Simulation summary

Crystal	Space group	System	lab value	Theory	Remark	Result
(0001) Ni5 O8 surface	R3̄m	-	-	r²SCAN	-	work function φ 4.90 eV
O8 Pb3 V2	P2₁/c	-	-	r²SCAN	-	ρ 7.01 g/cm³; energy above the lowest-energy combination of other phases -5 meV atom⁻¹; energy of cohesion 5.17 eV atom⁻¹
Ag1 Ga1 Te3 Zn1	Cm	tellurium self-interstitial	-	the study of a defect in DD-RSH-CAM (with r2SCAN+rVV10's lattice and size correction)	-	depth of the defect donor level below the conduction band edge (DD-RSH-CAM functional) 1.25 eV; min(E_T − E_V, E_C − E_T) for the deepest defect level in DD-RSH-CAM 0.04 eV
O3 Pb2	P2₁/c	-	-	r²SCAN	-	shear modulus 37 GPa; elastic modulus 96 GPa
Ge1 Ni2 Zr1	Pnma	-	-	r²SCAN	-	average volume per atom 14.3 A^3/atom
BaP3	C2/m	-	-	HSE06	-	computed band gap E_g 1.20 eV
GeTa3Te6	Pnma	(010) surface	-	RPBE	-	OH adsorption energy using the revised PBE functional of Hammer, Hansen and Nørskov 1.64 eV
As1 Sb1 Te3	Pnma	-	-	the study of doping limits (r2SCAN+rVV10, against HSE06's band edges)	-	CBM energy minus n-type Fermi-level pinning energy 0.358 eV; p-type dopability limit above the valence band edge -0.14 eV
MgBeSn2P4	I-4	(100) surface	-	r²SCAN	on (100), next to Be and Sn	dissociation barrier of adsorbed H₂ (r2SCAN) 0.26 eV; ΔE‡_diss from H₂(g) (r²SCAN) 0.159 eV; transition-state energy E_TS for dissociative adsorption of H₂ (r²SCAN) 0.16 eV
B1 Mn2 W1	Cmcm	-	-	r2SCAN+rVV10	-	E_f -0.23 eV atom⁻¹
chalcopyrite ZnSiAs2	I-42d	-	band gap 1.74 eV (chalcopyrite, 300 K)	r2SCANh	-	computed band gap E_g 1.86 eV
Ag5 Cd7 K1	Imm2	-	-	r²SCAN	-	ρ 8.22 g/cm³; energy above the lowest-energy combination of other phases 21 meV atom⁻¹; energy of cohesion 1.81 eV atom⁻¹; total density of states (TDOS) at E_F 0.38 per eV per atom
La3Ag5Zn6	Immm	-	-	r²SCAN	-	E_f -0.28 eV atom⁻¹
Cd1 Hf1 O3	Pnma	-	-	HSE06	-	computed smallest direct gap 4.06 eV
Ag1 Pt8 S8 Sn7	P1	-	-	r²SCAN	-	computed band gap E_g 0.00 eV
cubic spinel CoFe₂O₄	-	gap: HSE06, wavelength: 589, thickness: 500	refractive index 2.48 (at 589 nm)	r2SCAN+U with independent particles and HSE06's gap, at long wavelengths	-	n(0) (IPA) 2.23; independent-particle birefringence Δn in the long-wavelength limit 0.000